Computed values

ScCu$_4$Cd (space group F$\bar{4}$3m), +2.4% biaxial strain parallel to (110), zero out-of-plane strain / r²SCAN / softest optical mode frequency at q = 0 (negative if unstable): 106.6 cm-1
Sr$_2$Ag$_2$S$_2$Se (space group C2/m) / r²SCAN / formation energy: -1.4 eV/atom
zircon-type LuVO$_4$ (space group I4$_1$/amd) / r²SCAN / softest optical mode frequency at q = 0 (negative if unstable): 96.96 cm-1 / mean clamped-ion dielectric constant: 4.143 / long-wavelength refractive index n$_∞$ averaged over polarisation directions: 2.035 / n$_e$ − n$_o$: 0.179
NiGe (space group P4/nmm), biaxial ε$_∥$ = -3%, (110) plane / HISS / DOS within ~0.2 eV of E$_F$: 0.212 states/eV per atom / ⟨v$_F$⟩: 8.525 10⁵ m/s / energy relative to the unstrained structure: 31.90 meV atom⁻¹ / average of the two in-plane principal stresses (tension taken as positive): -14.68 GPa
Pt$_2$ZnCu$_5$ (space group I4/mmm) / HSE12 / volume: 13 Å³/atom
Sr$_4$N$_2$HI (space group R$\bar{3}$m) / optB88-vdW / electron effective mass m*: 0.74 m_0
wurtzite BeS, at 4 gigapascals / LDA / volume: 13 Å³/atom
Ti$_3$Ga$_5$ (space group Pmmm) / LDA / formation energy: -0.5 eV/atom